[r²SCAN+rVV10] hydroxylated rutile SnO2(110) with 4.7 terminal and 4.7 bridging OH groups per nm², reaction O-H* + SnEt4 → O-SnEt3* + C2H6 (first ligand exchange), 1.29 nm² cell (remark: other bonds change too; sensitive to the slab's thickness): Bader charge of the reacting H atom at the transition state = 0.41 e, Bader charge of the reacting Sn atom at the transition state = 1.59 e, Bader charge of the reacting C atom at the transition state = -0.45 e
[r²SCAN+rVV10] amorphous SiO2 with 4.1 OH per nm², reaction O-H* + O-TiI3* → (O)2TiI2* + HI (later ligand exchange; following O-H* + TiI4 → O-TiI3* + HI; the grafted Ti is bonded to one O and one OH of the surface), 1.45 nm² cell (remark: one patch of a glass that a learned potential made): R(H-I) in the transition-state geometry, new bond = 2.11 Å, TS bond length of the O–H bond that is cleaved = 1.05 Å, TS bond length of the Ti–I bond that is cleaved = 3.46 Å, lower bound on the imaginary frequency of the transition state = 37 1/cm
[HISS] baddeleyite (O2Zr), native oxygen interstitial (O_i), net spin 0 μB at charge 0 and 1 μB at charge -1 (remark: a lower electronic state was found; one charge is never the lowest (negative U); such values missed their lab check): vertical photoionisation energy for electron release from charge state -1 = 6.04 eV
[r²SCAN+rVV10] polar orthorhombic Hf0.5Zr0.5O2(111) thin film (space group Pca2_1) with rhodium (111) top and bottom electrodes shorted together, 6 cation planes thick, ordered alloy, fcc Rh strained to fit the film, abrupt single-domain model, polarization counted from cubic fluorite, with 1/2 N added for each outermost cation at its top interface, polarized away from the top interface (remark: the same calculation in HSE06 missed its lab check): electron barrier height for polarization directed away from the interface = 2.66 eV, EC − EF at the interface that the polarisation points towards = 2.19 eV, hole barrier Φh at the interface with negative bound polarization charge = 1.93 eV, Φp (P pointing toward the interface) = 2.40 eV
[r²SCAN ΔSCF] amorphous InZnO_x (In/Zn = 1/2), Zn atom (neighbours O at 1.93, 1.97, 1.98 and 2.13 Å; nearest metal Zn at 2.78 Å; 2.7 Å from the defect) at interstitial H (charge +1; as a hydroxyl; nearest metals Zn at 2.5 Å, Zn at 2.5 Å, Zn at 2.7 Å, Zn at 2.7 Å and In at 2.8 Å) (remark: not checked against measurements; a learned potential made the glass; without the cell's charged background, about 0.2 eV higher per unit of positive charge): Zn 2p chemical shift in binding energy, referenced to the average of all Zn sites in the defect-free film = 0.37 eV
[HSEsol] wurtzite BeO (P63mc), fluorine–vacancy defect pair (F_O–Vac_Be), in its lowest form at each charge (remark: not checked against measurements): algebraically smallest eigenvalue of Pij, the elastic dipole tensor, in the 0 charge state (positive if the crystal expands) = 1.1 eV, second-largest principal component of the elastic dipole tensor for charge state 0 (positive if the defect expands the lattice) = 4.7 eV, highest principal component of the elastic dipole tensor, P_max (charge state 0, positive for expansion of the host) = 5.0 eV
[r²SCAN+rVV10] Si2H6 on freestanding 1L-WSe2, coverage 0.66 per nm², intact: deformation energy of the substrate = 0.00 eV, adsorbate contribution to the deformation energy = 0.05 eV, interaction energy of adsorbate and substrate frozen in their adsorbed geometries = -0.33 eV, nonlocal vdW term of the adsorption energy = -0.24 eV
[rev-vdW-DF2//r²SCAN+rVV10] α-AlF3(01-12) at its fivefold site, reaction Al* + 3 F* + 3 H2O(g) → Al vacancy + Al(OH)3(g) + 3 HF(g) at a top Al atom (originally bonded to 5 F), 1.92 nm² cell (remark: r2SCAN+rVV10 missed its lab check on which materials etch): net reaction energy per atom removed = 6.17 eV
[B3LYP-D4/C-PCM] the third intermediate in the aqueous cleavage of the Si-O bond of SiF3-OSi(OH)3 (a cluster model of SiO2) by water, 2 further explicit waters, in pure water, associative path; at this point: adduct: length of the Si–O bond to the leaving group = 1.872 Å
[r²SCAN+rVV10] (111) surface of germanium with every outermost atom terminated by a single hydrogen atom, etch step (*Ge)3GeH + F2(g) → (*Ge)2GeHF + *GeF (F2 breaking the Ge-Ge back bond), 1.25 nm² cell (remark: its k-points omit Γ, so the gap may be too wide): vacuum-aligned HOMO level of the starting slab = -4.69 eV, LUMO level of the slab before the etch step (E_vac = 0) = -3.21 eV, highest occupied eigenvalue of the reacted slab, referenced to the vacuum level, with no gas-phase products present = -4.93 eV, bottom of the slab's unoccupied states relative to vacuum at the end of the step, with any evolved gas removed = -3.32 eV
[rev-vdW-DF2//r²SCAN+rVV10] GeH4* on bixbyite Y2O3(111) fluorinated with 3.1 bridging F per nm², coverage 0.52 per nm², intact (remark: not checked against measurements): adsorption energy, negative when adsorption is favourable = -0.40 eV
[LAK on r²SCAN geometries] P-4m2 Si3Ge with 7.5×10²⁰ Pb atoms/cm³ occupying 6.25% of the Ge positions, ordered alloy, periodic array of neutral dopants, at the undoped r2SCAN lattice, no spin-orbit coupling (remark: not checked against measurements): separation above the conduction band edge of the valley at 0.33 of the way from Γ to Z, undoped host = 0.156 eV, change on doping in the energy of the conduction valley at 0.33 of the way from Γ to Z relative to the band edge = 0.046 eV
[r²SCAN+rVV10//rev-vdW-DF2] decomposition of surface-bound AlCl3 to surface-bound AlCl2 and Cl on Al-terminated Al3Ta(110) bearing an Cl precoverage of 8.6 per nm², 1.4 nm² cell (remark: the same calculation in rev-vdW-DF2 missed its lab check on clean surfaces' barriers; the surface itself rearranges; the layer rearranges into a higher form than its reference, and a lower one may exist; an adsorbed state may be short-lived; the layer has a lower arrangement that the search missed; the barrier may be far too high, as the path may not begin at the reactant's lowest pose; may include a further rebuilding of the surface; no saddle, and the path may rise further; the reactant is unbound in this method, so this means little): proposed-path barrier height above the adsorbed initial state = 0.75 eV
[r2SCAN meta-GGA] a-In–Ga–Zn–O with cation ratio In:Ga:Zn = 4:2:3, O vacancy holding one H (charge 0; as H on metal; the missing O was bonded to 2 In and 1 Zn; nearest metals Zn at 1.9 Å, In at 1.9 Å, In at 2.9 Å, In at 2.9 Å and Ga at 3.2 Å) (remark: not checked against measurements; a learned potential made the glass; this form is never the stable one in HSE06): second-moment width √M2 of the full In, Ga and H ESR hyperfine envelope = 281.2 mT, RMS field spread σB of the whole In, Ga and H EPR hyperfine pattern about its center of gravity (largest single-nucleus contribution excluded) = 11.8 mT, spin participation number divided by the number of atoms in the cell (N ≈ 170) = 0.050
[HSE06 on r²SCAN geometries] amorphous In-Zn oxide (In:Zn = 1:3), O atom (bonded to 4 Zn; 3.57 Å from the defect) at an O vacancy (charge +2; the missing O was bonded to 1 In and 2 Zn; nearest metals Zn at 2.2 Å, In at 2.2 Å, Zn at 2.2 Å, Zn at 2.5 Å and Zn at 2.8 Å) (remark: such values missed their lab check; a learned potential made the glass): C_Q (e²qQ/h) of ¹⁷O = 2.42 MHz
[r2SCAN meta-GGA] a-In–Ga–Zn–O with cation ratio In:Ga:Zn = 2:3:1, O atom (bonded to 2 In and 1 Ga; 2.60 Å from the defect) at an O vacancy holding one H (charge -1; as H on metal; the missing O was bonded to 1 In and 2 Ga; nearest metals In at 1.8 Å, Ga at 1.8 Å, Ga at 2.4 Å, Zn at 2.8 Å and In at 2.9 Å) (remark: such values missed their lab check; a learned potential made the glass; metals trap two of the electrons, and in HSE06 such forms are almost never as stable as charge +1): C_Q (e²qQ/h) of ¹⁷O = 5.13 MHz, asymmetry parameter of the nuclear quadrupole interaction = 0.51